Within PET-MAD-S 1.6 (machine-learned potential), Ti4Ge3C in P-43m (remark: without LO-TO splitting) is found to have a maximum zone-center phonon frequency (no LO-TO splitting) of 590 cm^-1. Ru2Mo in C2/c was studied in PBE, where its mean Mo-site bond distance (CN = 12) equals 2.735 Å.